At the rev-vdW-DF2 level, the band of the Hf-O stretch of OH bonded to Hf (mixed with the torsion of OH bonded to Hf; 3 modes per cell) on hydroxylated monoclinic HfO2(-111) with terminal and bridging OH densities of 2.3 and 2.3 nm⁻² respectively (simulation cell of 1.3 nm²) (remark: such values missed their lab check in r2SCAN+rVV10) shows an intensity-weighted mean harmonic frequency of 517 1/cm.
At the HSE06 on r2SCAN geometries level, an In atom (neighbours O at 2.13, 2.17, 2.17, 2.18, 2.21 and 2.31 Å; nearest metal Zn at 3.01 Å; 3.83 Å from the defect) at interstitial H (charge 0; as H on metal; nearest metals Zn at 1.7 Å, Zn at 2.0 Å, Ga at 2.6 Å, Ga at 3.3 Å and In at 3.3 Å) in amorphous In-Ga-Zn oxide (In:Ga:Zn = 1:1:2) (remark: a learned potential made the glass; the structure isn't a minimum in HSE06; this method's Ga and In couplings were 30 to 70% too small in two measured radicals; the isotropic part lacks core polarization; this form is never the stable one in HSE06) shows an isotropic hyperfine interaction with the indium-115 nucleus of -90.9 MHz, a smallest-magnitude principal value of the ¹¹⁵In hyperfine tensor of -89.2 MHz, a middle eigenvalue of the In-115 hyperfine matrix (ordered by magnitude) of -90.7 MHz and a largest-magnitude principal value of the ¹¹⁵In hyperfine tensor of -92.9 MHz.
According to ωB97X-D3(BJ), gaseous W(C6H6) (name: (benzene)tungsten) (remark: a ground state's spin is unsure) has a Hirshfeld partial charge on tungsten of 0.13 e, a Hirshfeld charge on the benzene ligand of -0.13 e, a Hirshfeld spin population ρ_spin(W) of 1.89 and a Hirshfeld spin population on the benzene ligand of 0.11.
According to LAK + Boltzmann transport with a constant relaxation time, Cu4Zr3Si4 in Immm (r2SCAN-optimized geometry with lattice parameters a < b < c) (remark: the same calculation in r2SCAN missed its lab check on Hall coefficients for a constant mean free path) has an ordinary R_H at 295 K (H ∥ a, low-field limit, negative if electron-like) of -0.438 ×10⁻¹⁰ m³/C, an ordinary Hall coefficient R_0 at 295 K in a weak field parallel to b (negative for electron-like carriers) of 4.09 ×10⁻¹⁰ m³/C, an initial slope dρ_H/dB of the ordinary Hall resistivity at 295 K for B ∥ c (negative if electron-like) of 7.93 ×10⁻¹⁰ m³/C and an orientationally averaged weak-field ordinary Hall coefficient at 295 K of 3.86 ×10⁻¹⁰ m³/C.
According to transition-state theory on r2SCAN+rVV10, one Ar atom in amorphous Si42C10O64 cell representing H-free SiOC with 9 at.% C (remark: not checked against measurements; the glass is a bond-switching model; may hold only below about 10^5 Pa; uncertain by an order of magnitude or more; a real film may be far more permeable; in some cells the top is approximate, as no saddle converged) has a log10 of the permeability coefficient in mol/(m·s·Pa) at infinite dilution and 25 °C, median over 5 simulation cells of -29.7.
At the rev-vdW-DF2 level, Ir(hfac)(CO) adsorbed on Ir(211) (hfac: hexafluoroacetylacetonate) shows a net adsorbate charge (Bader partitioning of the electron density) of -0.75 e, an adsorption-induced work function shift Δφ for a surface area of 1.82 nm² per adsorbate of 0.41 eV and a highest adsorbate normal-mode frequency (harmonic approximation) of 3050 1/cm.
According to r2SCAN+rVV10//rev-vdW-DF2, dissociation of adsorbed H2 into 2 adsorbed H atoms on Mo(110) at an O precoverage of 10.7 nm⁻² (A = 1.12 nm²) (remark: not checked against measurements; the layer rearranges into a lower form than its reference; the layer has a lower arrangement that the search missed) has a Δ_rE for separately adsorbed species of -0.77 eV.
At the r2SCAN+rVV10 level, the reaction [CH3O3S]* + Ru(EtCp)2 → EtCp* + [CH3O3S]Ru(EtCp) (Ru(EtCp)2 = bis(ethylcyclopentadienyl)ruthenium) at a full inhibitor layer of methanesulfonic acid (bound by MeSO3H + OH* → CH3SO3* + H2O; 0.7 per nm²) on methylated amorphous SiO2 with 2.8 Si-CH3/nm² and 1.4 OH/nm² (model of SiOCH) (supercell area of 1.45 nm²) (remark: not checked against measurements; one patch of a glass that a learned potential made; the slab may have a lower form) shows a reaction energy to the adsorbed products, relative to the separated reactants of 1.98 eV and a reaction energy between isolated reactants and isolated products of 2.57 eV.
According to RPBE//rev-vdW-DF2, splitting of chemisorbed N(CH3)2 into adsorbed CH3NCH2 and a hydrogen adatom on Al-terminated Al3Ta(110) has a reaction barrier measured from the adsorbed reactant of 1.33 eV.
At the ωB97M-V//ωB97X-D3(BJ) level, the dissociation of gaseous BiI2⁺ into BiI and I⁺ (remark: not checked against measurements) shows a fragmentation energy at 0 K of 4.10 eV.
According to HSE06 at r2SCAN's lattice, the C(Si)–H(i) center in β-silicon nitride (C1-symmetric defect with net charge -3) (remark: further local modes may be missing) has a length of the defect's C-H bond of 1.070 Å.
At the harmonic transition-state theory on RPBE//rev-vdW-DF2 level, metal–ligand bond cleavage on Ru(10-15) (Ru(cyclo[C(CH2CH2)CHCHCHCHCH])(chd)* → Ru(chd)* + cyclo[C(CH2CH2)CHCHCHCHCH]*) (chd: 1,3-cyclohexadiene) (remark: a bond is so stretched that an adsorbate may be little more than its pieces; no saddle, and the path may rise further) shows a base-10 logarithm of the forward reaction rate constant in s⁻¹ at 200 °C of 12.6, a base-10 logarithm of the forward reaction rate constant in s⁻¹ at 300 °C of 12.6 and a base-10 logarithm of the forward reaction rate constant in s⁻¹ at 400 °C of 12.5.